DFT results

* Si–O bond cleavage in Si(OH)2F-OSi(OH)3 (a cluster model of SiO2) by OH⁻ in aqueous solution, associative pathway, 3 additional explicit waters, etchant concentration 1 mol/L: DLPNO-CCSD(T)/CBS//B3LYP-D4 plus ωB97M-V/SMD solvation (remark: this method missed its lab check) Gibbs free energy of association of the separated reactants into the reactant complex at 25 °C -32.8 kJ mol⁻¹, Gibbs free energy difference ΔG at 25 °C of transition state 1 (Si-O formation accompanied by H transfer) with respect to the sum of the isolated reactants -0.1 kJ mol⁻¹, ΔG(INT) vs. separated reactants (adduct, 25 °C) -38.2 kJ mol⁻¹, ΔG_TS2 relative to the free reactants (Si-O breaking, T = 25 °C) 6.0 kJ mol⁻¹, G_rel of the product complex (25 °C, reference: infinitely separated reactants) -16.9 kJ mol⁻¹